Calculated properties

r2SCAN with HSE06 band edges predicts that C_O in triclinic SrGeO3 [P-1, no. 2] (Wyckoff 2i, x = 0.31, y = 0.63, z = 0.67, growth conditions giving the defect its lowest formation energy) (remark: further charges may be stable) has a formation energy with the Fermi level at midgap of 3.79 eV.